First-principles data

When the reaction [C2H3O2]* + HfCp(OMe)3 → OMe* + [C2H3O2]Hf(C5H5)(OMe)2* (HfCp(OMe)3 = (cyclopentadienyl)trimethoxohafnium) at a full inhibitor layer of acetic acid (bound by AcOH + OH* → C2H3O2* + H2O; 6.7 per nm²), less one molecule per cell, on a-HfO2 with a surface OH coverage of 6.7 per nm² (surface cell area 1.19 nm², p = 10 Pa) is calculated with transition-state theory on ωB97M-V//r2SCAN+rVV10 (remark: not checked against measurements; a higher saddle may lie on the way; an unconfirmed saddle; one patch of a glass that a learned potential made; with estimated vibrations), the log10 of the rate constant of the reaction from the adsorbed state in s⁻¹ (250 °C) is -4.2.